Calculated properties

Formula & System & Functional & Result \\
\hline
the product complex of the gas-phase ligand exchange InF3 + SnCl4 → InClF2 + SnCl3F & singlet & ωB97X-D3(BJ) & indium–fluorine distance for the bond that the reaction cleaves 2.12 Å; Mayer bond order for the indium–fluorine bond that undergoes cleavage in the reaction 0.35; tin–chlorine distance for the bond that the reaction cleaves 4.85 Å; Mayer bond order for the tin–chlorine bond that undergoes cleavage in the reaction 0.00; r_In–Cl (bond formed during the reaction) 2.26 Å; indium-chlorine bond order from Mayer analysis for the bond that the reaction forms 1.11 \\
intermediate species in the vapor-phase ligand exchange of WOF4 with In(CH3)3 producing WO(CH3)F3 and In(CH3)2F & on the singlet surface, new bonds made with the old ones still present & ωB97X-D3(BJ) & r_In–F (bond formed during the reaction) 2.32 Å; indium-fluorine bond order from Mayer analysis for the bond that the reaction forms 0.15 \\
bimolecular gas-phase exchange InF3 + SnCl4 → InClF2 + SnCl3F & - & ωB97X-D3(BJ) & length of the first reactant's indium–fluorine bond undergoing reaction 1.92 Å; Mayer bond order in reactant 1 of the In–F bond involved in the reaction 0.91; Hirshfeld charge of In in the first reactant 0.99 e; separation between the Sn and Cl atoms of the second reactant's reacting bond 2.28 Å; MBO(Sn–Cl) for the reacting bond in the second reactant 1.04; charge on the tin centre in the second reactant by Hirshfeld partitioning 0.56 e \\
gas-phase reaction between InF3 and GeH2 yielding the insertion product In(GeH2F)F2 & - & ωB97X-D3(BJ) & length of the first reactant's indium–fluorine bond undergoing reaction 1.92 Å; Mayer bond order in reactant 1 of the In–F bond involved in the reaction 0.91; Hirshfeld charge of In in the first reactant 0.99 e \\